Computed values

At the MACE-MPA-0 (machine-learned potential) level, rhombohedral cadmium mercury magnesium sulfide (Cd$_{2}$HgMg$_{2}$S$_{5}$) (#160) shows a modulus of rigidity (Hill average) of 15.27 GPa, a modulus of elasticity (Hill average) of 41.66 GPa, an elastic stiffness coefficient c$_{11}$ of 74.50 GPa, an elastic stiffness coefficient c$_{12}$ of 46.04 GPa, an elastic stiffness coefficient c$_{13}$ of 34.28 GPa and an elastic stiffness coefficient c$_{33}$ of 83.30 GPa.